Calculated properties

| formula | method | remark | result |
|---|---|---|---|
| sample 10 of the contact of amorphous Ti0.50(Si,Ge)0.50 on Si0.5Ge0.5 with Ge replaced by In at plane 4, site 3 (2 Ge and 2 Si neighbours) | r²SCAN | - | V_doped − V_undoped 4.31 Å³; residual energy following removal of the dopant impurity 0.00085 eV; residual volume change after dopant removal (absolute value) 0.62 Å³ |
| sample 1 of the contact of amorphous Ti0.62(Si,Ge)0.38 on Si0.5Ge0.5 with Ge replaced by B at plane 2, site 2 (2 Ge and 2 Si neighbours) | HSE06 with spin–orbit coupling | - | E_seg relative to the bulk -0.35 eV; electron injection barrier shift 0.240 eV |
| in-film Ga-on-Si substitution with 2 Ti and 2 Si neighbours at the a-Ti0.50Si0.50-on-Si contact (site 1, wide sample 9) | r²SCAN | - | V_doped − V_undoped 2.55 Å³; residual energy following removal of the dopant impurity 0.00062 eV; residual volume change after dopant removal (absolute value) 0.12 Å³ |
| sulfur dopant replacing silicon at site 1 of atomic plane 2 (coordinated by 4 Si) at the interface between silicon and amorphous Ti0.50Si0.50, sample 14 | a tunnelling model on r2SCAN (VASP, relaxed) | - | log10 of the specific contact resistance in Ω cm² -9.27 |
| As substituting for Si on the film side of the interface between Si and amorphous Ti0.50Si0.50 (sample 1, site 8, coordinated by 7 Ti and 1 Si) | r2SCAN (VASP, relaxed) | - | E_seg relative to the bulk -1.16 eV; electron injection barrier shift 0.009 eV; V_doped − V_undoped 2.35 Å³ |
| O/Ta(110) after exposure to 30 L of O2 at 400 K | the mean of r2SCAN and BEEF-vdW | a saddle wasn't confirmed | E_ads of the last O atoms -4.08 eV; mean ΔE_ads per adsorbed O atom -4.72 eV |
| Si hopping at the (110) Si/SiO2 boundary (model B, path Si²⁺→Si³⁺→O, entry 9, r(Si-Si) = 2.30 Å, θ(Si-O-Si) = 127°) | HSE06 (CP2K, on relaxed structures, arrangements: 3) | - | formation energy E_f relative to the atom in bulk crystalline Si 4.71 eV |
| Σ5 twist (100) grain boundary in Cu with S in hole 2 and S in hole 3 and C for its roomy atom and its tight atom taken out | r2SCAN (VASP, on a learned potential's structure, cutoff ev: 450, mesh ang: 32) | - | per-defect segregation energy -0.31 eV |
| a Σ13(134) grain boundary in Mo | r2SCAN (our DFT code, on a learned potential's structure, grain ang: 18, mesh ang: 45, relaxed ang: 13) | - | EGB 1.93 J/m2 |
| oxidative addition of the H3Si–SiH2Cl bond to BBr | CCSD(T) at the basis limit | - | E(TS) − E(separated reactants) for insertion 21.03 kJ mol⁻¹; reaction energy ΔE -231.39 kJ mol⁻¹ |
| P in a void of the film (site 2, with 3 Ti and 5 Si as neighbours) at a contact of amorphous Ti0.50Si0.50 on Si, sample 23 | r2SCAN (our DFT code, on VASP's structure, k points: 4) | - | E_seg relative to the bulk 0.74 eV; electron injection barrier shift 0.046 eV |
| oxygen on a monolayer of Ni on Cu on Co(0001) at +2% strain | RPA (VASP) | - | ΔE_ads(O, θ = 1/4 ML) -2.95 eV |